Calculated properties

[OFR2] CuTiGe(11-20) surface (P6_3mc), 8.1 Å slab: density of states within about 0.2 eV of the Fermi level = 0.716 states/eV per atom